Simulation summary

| Compound | Symmetry | System | Theory | Remark | Result |
|---|---|---|---|---|---|
| amorphous InGaZnO₄ with a low mass density of 5.53 g cm⁻³ | - | In atom (with a share of the trapped electrons; neighbours O at 2.09, 2.12, 2.14 and 2.23 Å; nearest metal In at 2.77 Å; 5.63 Å from the defect) at interstitial H (charge -1; as a hydroxyl; nearest metals Zn at 2.4 Å, Zn at 2.4 Å, Ga at 2.5 Å, In at 2.9 Å and Ga at 2.9 Å) | LAK ΔSCF on r2SCAN geometries | not checked against measurements; a learned potential made the glass; metals trap two of the electrons, and in HSE06 such forms are almost never as stable as charge +1; includes a lasting rearrangement of the glass; without the cell's charged background, about 0.2 eV higher per unit of positive charge | core-level In 3d binding-energy shift (relative to its element's mean in the defect-free film) -0.29 eV |
| hafnium nitride | Fm3̄m | vacancy-assisted gold migration, substituting for N, as a complex with a vacant N site | r²SCAN | this method missed its lab check | activation energy of diffusion at a fixed vacancy concentration 3.29 eV |
| gas-phase dissociative electron attachment e⁻ + ScCl2(OiPr) → ScCl2⁻ + OiPr | - | - | ωB97M-V//ωB97X-D3(BJ) | not checked against measurements | thermochemical threshold energy at 0 K 3.50 eV |
| a-SiO₂ (4.1 OH/nm²) | - | reaction O-H* + MoO2Cl2 → O-MoO2Cl* + HCl at a full inhibitor layer of pivalic acid (bound by tBuCOOH + OH* → C5H9O2* + H2O; 2.8 per nm²), less one molecule per cell,, cell footprint 1.45 nm² | HSE06-D3(BJ)//r2SCAN+rVV10 | not checked against measurements; one patch of a glass that a learned potential made; the slab has a lower form | transition-state energy (relative to the separated reactants) 0.00 eV; activation barrier (from the adsorbed state) 0.82 eV; reaction energy (from the separated reactants to the adsorbed products) -0.29 eV; reaction energy (from the separated reactants to the separated products) -0.25 eV |
| Zn replacing Cu at the (101)[010] STGB in θ-CuAl₂ | - | Γ = 1/0.92 atoms/nm² | GGA-PBEsol | not checked against measurements; a lower structure of the clean boundary exists | Rice-Wang change in the work of separation per solute atom (negative if embrittling) (solute at its most stable site on either fracture surface) -0.45 eV |
| (In, Nb) co-doped monoclinic HfO₂ (P21/c) with 3.12% In and 3.12% Nb on the cation sites | - | relaxed lattice parameters and positions (zero stress), one Hf₃₀InNbO₆₄ SQS, no configurational averaging | r²SCAN | not checked against measurements | energy relative to the polar Pca21 phase -58.3 meV per formula unit |
| MoO2(acac)2 adsorbed on Mo(110) precovered with 9.1 H per nm² | - | 1.75 nm² cell, acac: acetylacetonate | r2SCAN+rVV10//rev-vdW-DF2 | the same calculation in rev-vdW-DF2 missed its lab check on clean surfaces | adsorption energy (negative if bound) -6.24 eV |
| amorphous indium zinc oxide with an atomic In:Zn ratio of 2:1 | - | O atom (neighbours In at 2.07 Å (which has 3 O), In at 2.09 Å (4 O), In at 2.20 Å (6 O); 2.14 Å from the defect) at an O vacancy (charge +1; the missing O was bonded to 2 In and 2 Zn; nearest metals In at 1.8 Å, Zn at 2.3 Å, Zn at 2.6 Å, In at 2.6 Å and Zn at 3.3 Å) | r²SCAN | a learned potential made the glass; it may ionize in a larger cell; this form is never the stable one in HSE06 | net s spin on the atom (in its PAW sphere) 0.008 electrons; net p spin on the atom (in its PAW sphere) 0.079 electrons |
| hydrogenated amorphous silicon carbonitride (SiCN:H) with 39% H (modelled as Si36N22C28H54) | - | reaction Si-N + H2O → Si-OH + H-N of one molecule with one Si-N bond, at one 1.75 Å bond picked for a low transition state, with the attacked Si bonded to 1 H and 3 N, and the leaving N to 3 Si at angles of 113° and 122° to the bond, with the molecule beside it, before it reacts | r2SCAN+rVV10 | the glass is a bond-switching model | Bader charge of the attacked Si 2.97 e; Bader charge of the leaving N -2.31 e; Bader charge of the molecule's O -1.23 e; Bader charge of the transferred H 0.58 e |
| gaseous Zn(SiCl3)Cl | - | name: chloro(trichlorosilyl)zinc | r2SCAN-D4//ωB97X-D3(BJ) | not checked against measurements | vertical ionization energy 10.19 eV; adiabatic ionization energy 9.70 eV; vertical electron affinity 0.34 eV; adiabatic electron affinity 1.40 eV; anion vertical detachment energy 2.55 eV |
| bare W(110) versus β-Si3N4(0001) with 6.0 OH and 6.0 NH per nm² | - | initial uptake of tetrakis(dimethylamido)hafnium after the inhibitor (dimethylamino)trimethylsilane (100 Pa; a full layer wherever it stays), precursor at 10 Pa | transition-state theory on optB88-vdW//r2SCAN+rVV10 (no better than guessing on published processes) | r2SCAN+rVV10 missed its lab check on sticking probabilities; first steps on ideal surfaces, not a film's selectivity; the slab has a lower form; this approach missed its lab check on selectivity; uptake on W(110) may be too high; uptake on hydroxylated Si3N4 is rough | log10 of the uptake rate on W(110) over that on hydroxylated Si3N4 (150 °C) 2.0; log10 of the uptake rate on W(110) over that on hydroxylated Si3N4 (250 °C) 0.8; log10 of the uptake rate on W(110) over that on hydroxylated Si3N4 (350 °C) 0.1 |
| TiN | Fm-3m | Cu on N's site | RPBE on r2SCAN geometries | not checked against measurements | solution energy (against bulk Cu and N2) 5.50 eV |